Simulation summary

DFT (r2SCAN) predicts that Zr$_2$V$_2$CN$_3$ [Cmmm] has a volume of 10.8 Å^3/atom.